DFT results

Within GGA-PBE, CoGe (space group R-3m, #166) ((11-20) biaxial strain, ε = +1%) is found to have a density of states within about 0.2 eV of the Fermi level of 0.819 states/eV per atom, a mean Fermi velocity of 3.509 10⁵ m/s, a spin polarisation near the Fermi level of -23.59 % and a largest spin moment on one atom of 0.338 μB. Within r²SCAN, TaWN2 (space group P3m1) (-2% uniaxial strain along [0001]) is found to have a lattice constant a of 3.085 Å, a lattice constant c of 6.049 Å, a density of 13.08 g/cm³, a mean distance to the nearest neighbour of 1.954 Å, a shortest distance from Ta to its first shell of neighbours of 1.961 Å and a longest distance from Ta to its first shell of neighbours of 2.060 Å. Ti3SeS2 (space group Cm) (-1.6% uniaxial strain along [100]) was studied in GFN1-xTB (tight binding), where its density of states within about 0.2 eV of the Fermi level equals 1.971 states/eV per atom. Within GGA-PBEsol, ordered Mg0.4Cd0.2Zn0.4O (space group R3m, #160) is found to have an electron effective mass of 0.19 electron masses.